Calculated properties

aqueous [Mn(C2H3O2)(OH)(H2O)4], distorted octahedral, sextet, ligand bound by 1 carboxyl O; ligand, in any protonation state: acetate; ωB97M-V/SMD//B3LYP-D4 with no outer waters; highest occupied molecular orbital (HOMO) energy -8.760 eV; energy of the lowest unoccupied molecular orbital (which may be diffuse) 0.595 eV; solvation free energy (continuum model) -132.2 kJ/mol; electric dipole moment 7.48 D
aqueous [Sn(NO3)2(H2O)2], roughly pentagonal pyramidal, singlet, ligand bound by 4 O; ligand, in any protonation state: nitrate; ωB97M-V/SMD//B3LYP-D4 with no outer waters; highest occupied molecular orbital (HOMO) energy -10.234 eV; energy of the lowest unoccupied molecular orbital (which may be diffuse) 0.393 eV; solvation free energy (continuum model) -121.6 kJ/mol; electric dipole moment 12.07 D
aqueous [MoO3(C7H4O3)(H2O)]²⁻, distorted octahedral, singlet, ligand bound by 1 carboxyl O and 1 phenolic O; ligand, in any protonation state: salicylate; ωB97M-V/SMD//B3LYP-D4 with no outer waters; highest occupied molecular orbital (HOMO) energy -8.118 eV; energy of the lowest unoccupied molecular orbital (which may be diffuse) 0.882 eV; solvation free energy (continuum model) -837.6 kJ/mol; electric dipole moment with respect to the center of mass 15.88 D
aqueous species Ge(C2O4)3²⁻, octahedral, singlet, ligand bound by 6 carboxyl O; ligand, in any protonation state: oxalate; ωB97M-V/SMD//B3LYP-D4 with no outer waters; highest occupied molecular orbital (HOMO) energy -10.420 eV; energy of the lowest unoccupied molecular orbital (which may be diffuse) 0.535 eV; solvation free energy (continuum model) -613.0 kJ/mol; electric dipole moment with respect to the center of mass 0.05 D